HSE06 run on Y3InS6 (Ia-3) finished: calculated least direct gap = 1.85 eV, calculated band gap with spin-orbit coupling = 1.82 eV
HSE06 run on Sr3LaZnRuO8 (Amm2) finished: calculated least direct gap = 2.59 eV, calculated band gap with spin-orbit coupling = 2.56 eV